Within r2SCAN with the coupling to phonons, BaMgBe4 [No. 191] (spin-orbit: if heavy) is found to have a Sommerfeld coefficient γ in r2SCAN, with any correction for spin-orbit coupling of 9.04 mJ/(mol K²). TaNbC<sub>2</sub> [#166] was studied in Eliashberg theory (on r2SCAN's linear response, with PBEsol's spin-orbit correction), where its Sommerfeld coefficient γ in r2SCAN, with any correction for spin-orbit coupling equals 5.80 mJ/(mol K²), its superconducting temperature by anisotropic Eliashberg theory in r2SCAN, with any correction for spin-orbit coupling equals 13.2 K, its electron-phonon coupling λ equals 0.93, its superconducting temperature by isotropic Eliashberg theory equals 12.8 K, its spread of the superconducting gap over the Fermi surface in r2SCAN, with any correction for spin-orbit coupling equals 27 % and its London penetration depth without defects in r2SCAN, with any correction for spin-orbit coupling equals 38 nm. Within r2SCAN with the coupling to phonons, Sr2AgO3 [Immm] (spin-orbit: if heavy) is found to have a Sommerfeld coefficient γ in r2SCAN, with any correction for spin-orbit coupling of 1.74 mJ/(mol K²). Zr<sub>8</sub>N<sub>5</sub> [#115] was studied in r2SCAN with the coupling to phonons, where its Sommerfeld coefficient γ in r2SCAN, with any correction for spin-orbit coupling equals 14.54 mJ/(mol K²). Within r2SCAN with the coupling to phonons, TiNbCu [#129] (spin-orbit: if heavy) is found to have a Sommerfeld coefficient γ in r2SCAN, with any correction for spin-orbit coupling of 10.62 mJ/(mol K²). ZrNbCN [#129] (spin-orbit: if heavy) was studied in r2SCAN with the coupling to phonons, where its Sommerfeld coefficient γ in r2SCAN, with any correction for spin-orbit coupling equals 7.27 mJ/(mol K²). Zr3Nb4Zn2 [I4/mmm] (spin-orbit: if heavy) was studied in r2SCAN with the coupling to phonons, where its Sommerfeld coefficient γ in r2SCAN, with any correction for spin-orbit coupling equals 37.55 mJ/(mol K²). Within r2SCAN with the coupling to phonons, NiAlSi [#131] (spin-orbit: if heavy) is found to have a Sommerfeld coefficient γ in r2SCAN, with any correction for spin-orbit coupling of 2.15 mJ/(mol K²). Within r2SCAN with the coupling to phonons, SrSi<sub>2</sub> [#194] (spin-orbit: if heavy) is found to have a Sommerfeld coefficient γ in r2SCAN, with any correction for spin-orbit coupling of 2.79 mJ/(mol K²). ScAsS [#156] (spin-orbit: if heavy) was studied in r2SCAN with the coupling to phonons, where its Sommerfeld coefficient γ in r2SCAN, with any correction for spin-orbit coupling equals 2.61 mJ/(mol K²). Within r2SCAN with the coupling to phonons, La<sub>2</sub>CuSi<sub>3</sub> [#187] (spin-orbit: if heavy) is found to have a Sommerfeld coefficient γ in r2SCAN, with any correction for spin-orbit coupling of 9.30 mJ/(mol K²). ScGe [#63] was studied in r2SCAN with the coupling to phonons, where its Sommerfeld coefficient γ in r2SCAN, with any correction for spin-orbit coupling equals 2.81 mJ/(mol K²).